{"formula": "InAl2As3", "sg": "Cmc2_1", "case": "carriers: holes", "xc": "HSE06 with spin-orbit coupling where it matters, averaged at 300 K, over all directions", "avg. mh* at the HSE06 level [m0]": 0.57}
{"formula": "Cu2BeSiSe2S2", "sg": "Pc", "case": "carriers: holes", "xc": "HSE06 with spin-orbit coupling where it matters, averaged at 300 K, over all directions", "avg. mh* at the HSE06 level [m0]": 0.66}
{"formula": "ZnAl2P4H4", "sg": "I-4", "case": "carriers: holes", "xc": "HSE06 with spin-orbit coupling where it matters, averaged at 300 K, over all directions", "avg. mh* at the HSE06 level [m0]": 0.78}
{"formula": "ordered In0.5Al0.5P", "sg": "Pmn2_1", "xc": "HSE06 with spin-orbit coupling where it matters, averaged at 300 K, over all directions", "avg. mh* at the HSE06 level [m0]": 0.46}
{"formula": "ordered Cd0.5Zn0.5SiAs2", "sg": "I-4", "xc": "HSE06 with spin-orbit coupling where it matters, averaged at 300 K, over all directions", "avg. mh* at the HSE06 level [m0]": 0.44}
{"formula": "IrSbS", "sg": "Pca2_1", "case": "carriers: holes", "xc": "HSE06 with spin-orbit coupling where it matters, averaged at 300 K, over all directions", "avg. mh* at the HSE06 level [m0]": 0.79}
{"formula": "MgZn2Be3Te6", "sg": "I-42d", "case": "carriers: holes", "xc": "HSE06 with spin-orbit coupling where it matters, averaged at 300 K, over all directions", "avg. mh* at the HSE06 level [m0]": 0.48}
{"formula": "BaCu2SiTe4", "sg": "P3121", "case": "carriers: holes", "xc": "HSE06 with spin-orbit coupling where it matters, averaged at 300 K, over all directions", "avg. mh* at the HSE06 level [m0]": 0.49}
{"formula": "ZnAl2As2Te", "sg": "Cc", "xc": "HSE06 with spin-orbit coupling where it matters, averaged at 300 K, over all directions", "avg. mh* at the HSE06 level [m0]": 0.52}
{"formula": "Al2Se3", "sg": "Imm2", "xc": "HSE06 with spin-orbit coupling where it matters, averaged at 300 K, over all directions", "avg. mh* at the HSE06 level [m0]": 0.90}
{"formula": "Mg4InPTe4", "sg": "Cmc2_1", "case": "carriers: holes", "xc": "HSE06 with spin-orbit coupling where it matters, averaged at 300 K, over all directions", "avg. mh* at the HSE06 level [m0]": 1.01}
{"formula": "Cu2HgSiTe3Se", "sg": "Cm", "xc": "HSE06 with spin-orbit coupling where it matters, averaged at 300 K, over all directions", "avg. mh* at the HSE06 level [m0]": 0.31}